[r2SCAN-D4//ωB97X-D3(BJ)] gas-phase dissociative electron attachment e⁻ + Ga(MeCp)Me → GaMe + MeCp⁻ (remark: not checked against measurements): thermochemical threshold at 0 K = -0.23 eV